## monoclinic Na₂ScTiSe₄ (#10)
DFT-PBEsol results
remark: doubtful
density of states within about 0.2 eV of the Fermi level: 0.454 states/eV per atom

## TaMnRu6 (P4/mmm)
DFT-PBEsol results
density of states within about 0.2 eV of the Fermi level: 1.059 states/eV per atom
spin polarisation near the Fermi level: 8.84 %
largest spin moment on one atom: 1.697 μB